DFT results

Formula  Case  Method  Remark  Fermi contact coupling A_iso of ¹⁷O [MHz]  Principal value of A(¹⁷O) with the smallest magnitude [MHz]  Principal value of A(¹⁷O) with the second-largest magnitude [MHz]  ¹⁷O hyperfine principal value (largest in magnitude) [MHz]
amorphous InGaZnO4 of low density (4.75 g/cm³)  O atom (neighbours Ga at 1.82 Å (which has 4 O), In at 2.12 Å (5 O), In at 2.14 Å (3 O); 3.41 Å from the defect) at an O vacancy holding one H (charge 0; as H on metal; the missing O was bonded to 2 In and 1 Ga; nearest metals Ga at 1.8 Å, In at 2.3 Å, Zn at 2.9 Å, In at 3.0 Å and Ga at 3.1 Å)  LAK on r2SCAN geometries  not checked against measurements; a learned potential made the glass; this form is never the stable one in HSE06  -95.0  -85.0  -85.0  -116